First-principles data

Q: What does HSE06 give for WV₂SiC₄ (P3m1, #156)?
A: The density of states N(E) averaged over approximately EF ± 0.2 eV is 0.340 states/eV per atom, the polycrystalline shear modulus in the Voigt-Reuss-Hill approximation is 82.82 GPa, the modulus of elasticity (Hill average) is 222.6 GPa, the C11 is 362.0 GPa, the C12 is 161.5 GPa and the C13 is 175.1 GPa.

Task: estimate the optB88-vdW result for hexagonal MnPtGa (P6₃/mmc, #194).
Answer: density of states N(E) averaged over approximately EF ± 0.2 eV 0.616 states/eV per atom, spin polarisation in the vicinity of the Fermi level -31.89 % and highest spin moment of any atom 3.384 Bohr magnetons

Q: What does HSE06 give for BaPd2Al3 (P6/mmm) (on the lattice of BaCu2Al3)?
A: The density of states N(E) averaged over approximately EF ± 0.2 eV is 0.544 states/eV per atom.

Q: What does LDA give for HgPbS (P3m1, #156) (using the HgSnS cell parameters)?
A: The density of states N(E) averaged over approximately EF ± 0.2 eV is 0.238 states/eV per atom and the average band velocity magnitude at EF is 8.173 10⁵ m/s.

Q: What does PBEsol+SOC give for Ti3RhCo2 (P4/mmm)?
A: The density of states N(E) averaged over approximately EF ± 0.2 eV is 1.172 states/eV per atom, the highest spin moment of any atom is 0.577 Bohr magnetons and the maximum magnitude of the site-projected orbital moment is 0.025 Bohr magnetons.

Q: What does r2SCAN give for LaSc₂Ga₃ (P4/mmm, #123)?
A: The density of states N(E) averaged over approximately EF ± 0.2 eV is 0.453 states/eV per atom.

Q: What does r2SCAN+rVV10 give for ordered MoGe₀.₂₅Sn₀.₇₅ (P-6m2, #187)?
A: The density of states N(E) averaged over approximately EF ± 0.2 eV is 0.620 states/eV per atom.

Task: estimate the optB88-vdW result for Sc₃MgGa₂ (P4/mmm, #123).
Answer: density of states N(E) averaged over approximately EF ± 0.2 eV 0.671 states/eV per atom